First-principles data

Q: What does DD-PBE0 on HSE06 geometries give for titanium on the hafnium site complexed with nitrogen in an interstitial position in monoclinic hafnium oxide (space group P2₁/c, no. 14) (charge 0, spin 1/2, about C1 symmetry, nucleus: O with 1 Ti at 1.94 Å and 2 Hf at 2.05 to 2.11 Å, 2.94 Å from the atom with the most spin) (remark: this charge is never the stable one)?
A: The ¹⁷O Fermi contact term is -5.53 MHz, the anisotropic ¹⁷O hyperfine coupling constant b (A∥ = a + 2b) is -2.96 MHz and the ∫(ρ↑ − ρ↓) dV over the atom's Voronoi cell is 0.015 electrons.

Task: estimate the HSE result for germanium on the aluminum site complexed with lanthanum on the aluminum site in sapphire (alumina) (charge +2, spin 1/2, about C1 symmetry, nucleus: O with 4 Al at 1.88 to 2.24 Å and 1 O at 2.09 Å, with the most spin).
Answer: ¹⁷O Fermi contact term -58.5 MHz, anisotropic ¹⁷O hyperfine coupling constant b (A∥ = a + 2b) -88.4 MHz, ¹⁷O nuclear quadrupole coupling e²Qq/h -8.79 MHz, asymmetry of the EFG tensor 0.37, ∫(ρ↑ − ρ↓) dV over the atom's Voronoi cell 0.537 electrons and net s-electron spin within the atom's projector augmented-wave sphere 0.011 electrons